Computed values

HZO (HfZrO4) [Pc], substitutional Ta on the Hf site, polar orthorhombic phase, alternating Hf/Zr (001) layers, charge state +1 | r²SCAN (remark: such values missed their lab check, which had only other elements) | initial-state Zr 3d binding-energy shift from the perfect crystal (mean over 2 atoms 3.4 Å from the defect's centre) 0.18 eV | initial-state Zr 3d binding-energy shift from the perfect crystal (mean over 2 atoms 3.5 Å from the defect's centre) 0.15 eV | initial-state Zr 3d binding-energy shift from the perfect crystal (one atom 3.7 Å from the defect's centre) 0.24 eV
monoclinic zirconia, substitutional Cu on the Zr site, charge state -3 | r²SCAN (remark: such values missed their lab check, which had only other elements) | initial-state Zr 3d binding-energy shift from the perfect crystal (one atom 4.1 Å from the defect's centre) -0.80 eV